DFT results

At the HSE06 level, As-for-Se substitution in a freestanding 1T-phase ZrSe2 monolayer (remark: a shallow level, mostly set by the cell's size; depends on the cell's size; one charge is never the lowest in HSE06 (negative U); such values missed their lab check) shows a (0/-) level relative to the valence band maximum of 0.23 eV, a (0/-) level's depth below the conduction band minimum of 0.98 eV and an ε(0/-1) vs. vacuum of -5.95 eV.
At the r²SCAN+rVV10 with HSE06 band edges level, Zn at an interstitial site (Zn_{i}) in trigonal Te (remark: an unsure finite-size correction; a lower state may be missing; spin-orbit coupling matters here, and is left out; this method missed its lab check) shows a (2+/0) level relative to the valence band maximum of 0.41 eV and a (2+/0) level's depth below the conduction band minimum of 0.20 eV.
At the G₀W₀@r²SCAN + r²SCAN relaxation energies level, Pt at an interstitial site (Pt_{i}) in rock-salt MgO (remark: a lower state may be missing; spin-orbit coupling matters here, and is left out; less sure for a partly filled d or f shell; the host's gap may be too narrow; not converged with the cell's size; not checked against measurements) shows a (+/0) level relative to the valence band maximum of 3.30 eV.
At the rev-vdW-DF2 level, a vacancy of In beside a vacancy of Se in free-standing monolayer InSe (remark: such values missed their lab check) shows a (0/-) level relative to the valence band maximum of 0.86 eV, a (0/-) level's depth below the conduction band minimum of 0.60 eV and an ε(0/-1) vs. vacuum of -5.30 eV.
According to r2SCAN, substitutional Cr on the In site (CrIn) in bixbyite In2O3 (6-fold O-coordinated In site, mean distance 2.18 Å, total magnetic moment 2 μB for q = +1 and 3 μB for q = 0, metastable configuration for q = +1) (remark: this method missed its lab check) has a (+/0) level relative to the valence band maximum of 0.74 eV and a (+/0) level's depth below the conduction band minimum of 0.93 eV.
At the G₀W₀@r²SCAN + r²SCAN relaxation energies level, substitutional Au on the Hf site (AuHf) in monoclinic HfO2 (#14) (remark: spin-orbit coupling matters here, and is left out; less sure for a partly filled d or f shell; a charge may not be stable; the host's gap may be too narrow; not converged with the cell's size; not checked against measurements) shows a (-/2-) level relative to the valence band maximum of 3.28 eV and a (2-/3-) level relative to the valence band maximum of 3.41 eV.
According to HSE06, Mg_Mo in free-standing monolayer 2H-MoTe2 (remark: such values missed their lab check) has a (+/0) level relative to the valence band maximum of -0.04 eV, a (+/0) level's depth below the conduction band minimum of 1.61 eV, an ε(+1/0) vs. vacuum of -5.26 eV, a (0/-) level relative to the valence band maximum of 0.64 eV, a (0/-) level's depth below the conduction band minimum of 0.93 eV and an ε(0/-1) vs. vacuum of -4.58 eV.
According to HSE06, a vacancy of Si in beta-Si3N4 (P63/m) (net spin 1 μB at charge -3 and 0 μB at charge -4) (remark: an unsure charge correction) has a (3-/4-) level relative to the valence band maximum of 3.36 eV and a (3-/4-) level's depth below the conduction band minimum of 2.41 eV.